Computed values

Formula, Space group, Functional, ρ_calc [g/cm3], Energy relative to competing phases [meV/atom], Cohesion energy [eV/atom]
monoclinic Ba4As2Te, #9, r2SCAN+rVV10, 5.34, -43, 4.11
monoclinic TlCu3S2, #12, r2SCAN+rVV10, 7.25, 8, 3.77